DFT results

With rSCAN, we obtain for hexagonal HfSSe [P6<sub>3</sub>mc] a theoretical electronic band gap of 0.88 eV.
Experimentally, PtO2 (phase not stated) has a formation enthalpy of -133.98 kJ/mol, or -0.46287 eV/atom (298 K). Calculations on beta-platinic oxide [Pnnm] with vdW-DF-cx yield a ΔH<sub>f</sub> of -0.76 eV per atom.
With PBE, we obtain for L12 NbZn3 [Pm-3m] an average DOS within approximately ±0.2 eV of the Fermi level of 0.341 states/eV per atom, a Fermi velocity averaged over the Fermi surface of 5.538 10⁵ m/s, a VRH shear modulus G of 87.07 GPa, a Young's modulus (Voigt–Reuss–Hill average) of 216.1 GPa, a C<sub>11</sub> of 221.1 GPa and a C<sub>12</sub> of 97.91 GPa.
Calculations on orthorhombic ordered Hf<sub>0.5</sub>Zr<sub>0.5</sub>Si<sub>2</sub> [Pmma] with PBE yield an average DOS within approximately ±0.4 eV of the Fermi level of 0.252 states/eV per atom.
With PBEsol, we obtain for cubic Mg<sub>3</sub>PCl<sub>3</sub> [Pm-3m] a theoretical electronic band gap of 2.28 eV.
Calculations on tetragonal InGa<sub>2</sub>N<sub>3</sub> [I-4m2] (+1% equibiaxial strain in (001)) with PBEsol yield a volume per atom of 12.7 A^3/atom.
Calculations on orthorhombic CaZrMn<sub>2</sub>Co<sub>2</sub> [Imm2] with PBEsol yield an average DOS within approximately ±0.2 eV of the Fermi level of 1.034 states/eV per atom, a spin polarization near E<sub>F</sub> of -14.30 % and a highest spin magnetic moment among all atomic sites of 2.048 μ_B.
Calculations on orthorhombic ZnHgH<sub>3</sub>F [Amm2] with PBE+D3(BJ) yield a conduction-band effective mass of 0.35 m_0.
Calculations on trigonal CdZn<sub>5</sub>Te<sub>6</sub> [P3m1] with PBE yield a volume per atom of 30.6 A^3/atom.
Calculations on a sheet of Pd2TeSeS2 (+1% biaxial strain in its plane) with PBE yield an average nearest-neighbor distance ⟨d<sub>NN</sub>⟩ of 2.355 Å, a separation of the outermost nuclei along the surface normal of 1.550 Å, a shortest Se–X distance (X in the first shell) of 2.300 Å and a maximum distance from Se to its first-shell neighbors of 2.472 Å.
Calculations on orthorhombic ScB<sub>3</sub>N<sub>4</sub> [Pmm2] with rev-vdW-DF2 yield a volume per atom of 10.6 A^3/atom.
With r2SCAN, we obtain for orthorhombic ordered Si<sub>0.5</sub>Ge<sub>0.5</sub> [Imm2] an incompressibility of 85 GPa.